Calculated properties

According to HSE06, a Pd substitutional on Hf (Pd_Hf) in baddeleyite-type hafnium oxide (M_tot = 0 μ_B at q = -2, M_tot = 1 μ_B at q = -3) has a mass-weighted displacement ΔQ between charge states -2 and -3 of 2.13 amu^½ Å and a ΔR_max between charge states -2 and -3 of 0.20 Å. According to DD-r²SCAN, a Ti interstitial defect (Ti_i) in beta-silicon nitride (M_tot = 1 μ_B at q = -1, M_tot = 0 μ_B at q = -2) (remark: one charge is never the lowest (negative U)) has a mass-weighted displacement ΔQ between charge states -1 and -2 of 2.20 amu^½ Å and a ΔR_max between charge states -1 and -2 of 0.21 Å. At the HSE06 level, the Sn-H pair (Sn_Ge–H_i) in diamond-cubic germanium [Fd-3m] (total magnetization (μB): 0 for q = +1, 1 for q = 0, metastable minimum for q = 0) (remark: one charge is never the lowest (negative U); the pair isn't bound at some charges; depends on the cell's size) shows a mass-weighted displacement ΔQ between charge states +1 and 0 of 0.89 amu^½ Å and a ΔR_max between charge states +1 and 0 of 0.13 Å. According to r2SCAN, a vacancy of O in monoclinic ZrO2 [P21/c] (on the O site with 4 Zr neighbours at a mean 2.21 Å, net spin 1 μB at charge +1 and 0 μB at charge 0, in a metastable form at charge +1) has a mass-weighted displacement ΔQ between charge states +1 and 0 of 1.97 amu^½ Å and a ΔR_max between charge states +1 and 0 of 0.09 Å. According to r2SCAN, the Mg-vacancy pair (Mg_Zn–V_O) in IGZO [P2/m] (cation-ordered structure, O site coordinated by 3 In + 1 Zn, average distance 2.12 Å, total magnetic moment 1 μB for q = +1 and 0 μB for q = 0, metastable configuration for q = 0) (remark: one charge is never the lowest (negative U); the pair isn't bound at some charges) has a mass-weighted displacement ΔQ between charge states +1 and 0 of 3.62 amu^½ Å and a ΔR_max between charge states +1 and 0 of 0.17 Å. According to HISS, a Cd substitutional on Si (Cd_Si) in quartz (silica) [P3221] (M_tot = 1 μ_B at q = +1, M_tot = 0 μ_B at q = 0) (remark: it has rearranged away from the named sites; the same atoms are lower as another defect) has a mass-weighted displacement ΔQ between charge states +1 and 0 of 4.54 amu^½ Å and a ΔR_max between charge states +1 and 0 of 0.37 Å. At the HSE06 level, near-interfacial H_i defect in an a-Al2O3/a-SiO2 stack (z = 2.1 Å into a-Al2O3 (z = 0 at interface 1), nearest bonded atoms 1 O at q = +1 and 2 Al at q = -1) (remark: one site in one model; its depth differs with its charge; this method missed its lab check; includes rebonding) shows a mass-weighted displacement ΔQ between charge states +1 and -1 of 8.5 amu^½ Å. At the HSE06 level, near-interfacial H_i defect in an a-HfO2/a-In3GaZn2O8 stack (z = 3.6 Å into a-In3GaZn2O8 (z = 0 at interface 2), nearest bonded atoms 1 O at q = +1 and 1 In at q = -1) (remark: one site in one model; one charge is only metastable; this method missed its lab check; includes rebonding) shows a mass-weighted displacement ΔQ between charge states +1 and -1 of 13.4 amu^½ Å. According to HSE06, N on the Ga site (N_Ga) in hexagonal gallium nitride (M_tot = 1 μ_B at q = +1, M_tot = 0 μ_B at q = 0) has a mass-weighted displacement ΔQ between charge states +1 and 0 of 1.99 amu^½ Å and a ΔR_max between charge states +1 and 0 of 0.32 Å. According to HSE06, an As substitutional on O (As_O) in beta-gallium oxide (O site with Ga coordination number 3 and average bond distance 1.87 Å, supercell moment 1 μB for charge +2, 0 μB for charge +1, metastable atomic arrangement for charge +2) (remark: one charge is never the lowest (negative U)) has a mass-weighted displacement ΔQ between charge states +2 and +1 of 2.94 amu^½ Å and a ΔR_max between charge states +2 and +1 of 0.16 Å. According to HSE06, a vacancy on the In sublattice (V_In) in cubic indium phosphide [F-43m] (M_tot = 2 μ_B at q = -1, M_tot = 1 μ_B at q = -2) (remark: the same atoms are lower as another defect; the spin is unsure) has a mass-weighted displacement ΔQ between charge states -1 and -2 of 4.68 amu^½ Å and a ΔR_max between charge states -1 and -2 of 0.43 Å. At the HISS level, a vacancy on the In sublattice (V_In) in CuAu-I ordered InGaAs2 (M_tot = 1 μ_B at q = 0, M_tot = 2 μ_B at q = -1) shows a mass-weighted displacement ΔQ between charge states 0 and -1 of 8.77 amu^½ Å and a ΔR_max between charge states 0 and -1 of 0.61 Å. According to DD-r²SCAN, an Ag substitutional on Zn (Ag_Zn) in zincite (zinc oxide) (M_tot = 2 μ_B at q = +1, M_tot = 1 μ_B at q = 0) has a mass-weighted displacement ΔQ between charge states +1 and 0 of 2.77 amu^½ Å and a ΔR_max between charge states +1 and 0 of 0.19 Å. At the DD-r²SCAN level, P on O's site in α-Al2O3 [R-3c] (net spin 0 μB at charge +7 and 1 μB at charge +6) (remark: it has rearranged away from the named sites; one charge is never the lowest (negative U); the same atoms are lower as another defect; an unsure charge correction) shows a mass-weighted displacement ΔQ between charge states +7 and +6 of 2.32 amu^½ Å and a ΔR_max between charge states +7 and +6 of 0.26 Å. At the HISS level, an Os substitutional on Si (Os_Si) in 4H-silicon carbide (hexagonal Si site, spin moment 0 μB in charge state 0 and 1 μB in charge state -1) shows a mass-weighted displacement ΔQ between charge states 0 and -1 of 0.56 amu^½ Å and a ΔR_max between charge states 0 and -1 of 0.06 Å. At the HSE06 level, a substitutional Sc atom (Sc_Si) in diamond cubic silicon (total magnetization (μB): 0 for q = +1, 1 for q = 0, metastable minimum for q = +1) (remark: one charge would lose its carrier to a band) shows a mass-weighted displacement ΔQ between charge states +1 and 0 of 5.53 amu^½ Å and a ΔR_max between charge states +1 and 0 of 0.60 Å. According to HSE06, a Pd substitutional on Si (Pd_Si) in zinc-blende SiGe [F-43m] (ordered alloy, total magnetic moment 1 μB for q = +1 and 0 μB for q = 0) (remark: the same atoms are lower as another defect; the spin is unsure) has a mass-weighted displacement ΔQ between charge states +1 and 0 of 2.46 amu^½ Å and a ΔR_max between charge states +1 and 0 of 0.11 Å. According to HSE06, an O vacancy near the interface of SiO2 on the polar faces of 4H-SiC (0.9 Å into the amorphous SiO2 from interface 1, the Si face, (0001), of 4H-SiC against SiO2, at a site bonded to 2 Si) (remark: one site in one model; this method missed its lab check; includes rebonding) has a mass-weighted displacement ΔQ between charge states +2 and 0 of 10.3 amu^½ Å. At the HISS level, a substitutional Ru atom (Ru_C) in carbon [Fd-3m] (M_tot = 1 μ_B at q = +1, M_tot = 0 μ_B at q = 0) shows a mass-weighted displacement ΔQ between charge states +1 and 0 of 0.20 amu^½ Å and a ΔR_max between charge states +1 and 0 of 0.02 Å. According to HSE06, interstitial H near the interface of pseudomorphic Si0.5Ge0.5 on Si(001) (4.2 Å from interface 1 inside Si0.5Ge0.5, charge-dependent bonding: 2 Si at +1, 1 Si at -1) (remark: one site in one model; a metastable level; this method missed its lab check; includes rebonding) has a mass-weighted displacement ΔQ between charge states 0 and -1 of 6.0 amu^½ Å. According to DD-r²SCAN, the Be-vacancy pair (Be_Al–V_Al) in wurtzite aluminum nitride (total magnetization (μB): 1 for q = +1, 0 for q = 0, metastable minimum for q = +1) (remark: the same atoms are lower as another defect; may be a broken-symmetry spin state; the spin is unsure) has a mass-weighted displacement ΔQ between charge states +1 and 0 of 2.01 amu^½ Å and a ΔR_max between charge states +1 and 0 of 0.45 Å. According to HSE06, the vacancy-H pair (V_O–H_i) in bixbyite indium oxide [Ia-3] (total magnetization (μB): 1 for q = +2, 0 for q = +1, metastable minimum for q = +1) (remark: one charge is never the lowest (negative U); the pair isn't bound at some charges) has a mass-weighted displacement ΔQ between charge states +2 and +1 of 3.06 amu^½ Å and a ΔR_max between charge states +2 and +1 of 0.16 Å. At the HSE06 level, an O vacancy near the interface of amorphous SiO2 on amorphous InGaZnO4 (model 2) (1.7 Å into the amorphous SiO2 from interface 1, at a site bonded to 2 Si) (remark: one site in one model; a metastable level; a nearby site is lower; a lower state of another sort isn't counted; includes a wider rearrangement of the stack; not converged with the cell's size; this method missed its lab check; includes rebonding) shows a mass-weighted displacement ΔQ between charge states +1 and 0 of 25.1 amu^½ Å. According to HSE06, interstitial H near the interfaces of the HfO2/SiO2 stack on Si(001) (6.5 Å into Si, measured from interface 1, the upper (001) Si face in contact with SiO2, 2 Si bonds (q = +1), 1 Si bonds (q = -1)) (remark: one site in one model; its depth differs with its charge; this method missed its lab check; includes rebonding) has a mass-weighted displacement ΔQ between charge states +1 and -1 of 5.0 amu^½ Å.